Computed values

crystal; space group; case; functional; result
GaPd6Sr2; #12; -; DFT-HSE06; density of electronic states g(E) within roughly 0.4 eV on either side of the Fermi level 0.248 states/eV per atom
Cu8In; I4/mmm; -; DFT-PBEsol; "density of electronic states g(E) within roughly 0.4 eV on either side of the Fermi level 0.313 states/eV per atom; Voigt–Reuss–Hill shear modulus 48.10 GPa; Young's modulus (Voigt–Reuss–Hill average) 130.3 GPa; elastic stiffness c11 231.6 GPa; elastic stiffness c12 86.77 GPa; elastic stiffness c13 131.2 GPa"
Ge6Ta2Zr; #21; -; DFT-PBEsol; "density of electronic states g(E) within roughly 0.4 eV on either side of the Fermi level 0.274 states/eV per atom; mixing enthalpy with respect to P6222 ZrGe2 and P6222 TaGe2 -16.90 meV atom⁻¹"
V7Pd; I4/mmm; neutral V vacancy (next to 2 Pd and 12 V), 32-atom cell; DFT-r2SCAN; density of electronic states g(E) within roughly 0.4 eV on either side of the Fermi level 1.113 states/eV per atom